First-principles data

* film of Fm-3m Au(111) on R-3c Ga<sub>2</sub>O<sub>3</sub>(0001): r2SCAN+rVV10 (remark: this method failed a lab check: work of separation) work of interfacial separation 1.00 J/m2